DFT results

[PBEsol on HSE06 geometries] m-hafnium oxide, barium–vacancy defect pair (Ba_Hf–V_O), q = +1, S = 1/2, 3-fold coordinated O site with a mean Hf–O distance of 2.08 Å, approximate C1 symmetry (remark: this charge is never the stable one): net spin on all the Ba atoms = 0.04 electrons, net spin on all the Hf atoms = -0.03 electrons, net spin on all the O atoms = 0.99 electrons